DFT results

With MACE-MPA-0+D3(BJ) (machine-learned potential), we obtain for the (0001) surface of A-type Y2O3 (P-3m1) (17.3 Å film) a surface energy σ of 1.08 J m-2. Measurements on Y2O3 (cubic, Ia-3) find a mean surface energy of 1.66 J/m² (surface enthalpy).
Calculations on the (11-20) facet of TiNbCN (R3m, No. 160) (film 7.6 angstroms in thickness) with PBEsol yield a surface energy σ of 3.20 J m-2.